Task: estimate the HSE06 hybrid DFT result for the scandium sulfide Sc2S3 (C2/m).
Answer: lowest zone-center optical phonon frequency (negative if imaginary) 82.56 cm^-1

Task: estimate the PET-OMat-S (machine-learned potential) result for BaPt4Au (P-6m2).
Answer: cell volume per atom 20.3 A^3/atom